r2SCAN gives a (101)-oriented MgHf2Ir3 surface (space group P4/mmm, #123) (15.0 Å thin film) a mean NN distance of 2.685 angstrom, an extent of the slab's atomic coordinates along the surface normal of 13.91 angstrom and a minimum nearest-neighbour distance of 2.539 angstrom.